Computed values

[DFT (r2SCAN)] Zr2HfSe4 [C2/m, No. 12]: elastic modulus c44 = 54.2 GPa, elastic modulus c55 = 40.8 GPa, elastic modulus c66 = 44.9 GPa, elastic modulus c15 = -11.6 GPa, elastic modulus c25 = 17.2 GPa, elastic modulus c35 = 19.3 GPa
[DFT (r2SCAN)] LiH2C5O4 [P-1, No. 2]: bulk modulus B = 19 GPa
[DFT (r2SCAN)] Sc2S [P4/nmm, No. 129]: elastic shear modulus = 50.1 GPa, modulus of elasticity = 124 GPa, Poisson ratio (ν) = 0.24, mass density = 3.28 g/cm³, bulk modulus under hydrostatic loading = 76.8 GPa, universal anisotropy factor AU = 0.68
[DFT (r2SCAN)] CdAg2GeS4 [Pna21, No. 33]: average QTAIM atomic volume of Ag = 22.3 Å^3, average QTAIM atomic volume of Cd = 20.2 Å^3, average QTAIM atomic volume of Ge = 13.1 Å^3, average QTAIM atomic volume of S = 26.6 Å^3
[r2SCAN+U] ReFeF6 [C2/m, No. 12]: unsigned on-site spin magnetic moment (Fe, w/ SOC) = 3.48 Bohr magnetons, unsigned on-site spin magnetic moment (Re, w/ SOC) = 1.43 Bohr magnetons, net spin magnetic moment including spin–orbit interaction = 1.06 μB per formula unit
[r2SCAN + SOC] RbNa(BH4)2 [P3m1]: SOC-induced valence-band spin splitting = 0.00 meV, spin splitting of the conduction band = 0.00 meV
[r2SCAN+rVV10] YAuTe2 [Cm]: ratio of bulk modulus to shear modulus = 2.79, longitudinal sound velocity vL = 2.51 km/s, transverse elastic wave velocity vt = 1.24 km/s, mean acoustic wave velocity = 1.39 km/s, Debye temperature θD = 135 K, theoretical minimum κL = 0.29 W/(m K)
[r2SCAN+U] V2FeBaNa2O8 [C2/m, No. 12]: shortest V–O bond length = 1.69 angstrom, shortest Fe–O bond length = 2.08 angstrom, shortest Na–O bond length = 2.30 angstrom, shortest Ba–O bond length = 2.76 angstrom